Formula & Symmetry & Method & Volume [Å³/atom] \\
\hline
Ga3AlN4 & Pm & PBEsol & 11.1 \\